Calculated properties

hydroxylated monoclinic HfO2(-111), with 2.3 terminal OH, 2.3 bridging OH and 2.3 H2O per nm², O atom (bonded to C, and to Hf of the surface) of intact adsorbed Mo(CO)6, coverage 0.76 per nm² | r2SCAN on r2SCAN+rVV10 geometries | ground-state q_Bader(O): -1.19 e | Bader charge on O in the core-hole state, including the charge of the hole: -0.73 e | ΔN_Bader of the adsorbate (core-hole state minus ground state, overestimates charge transfer): 0.07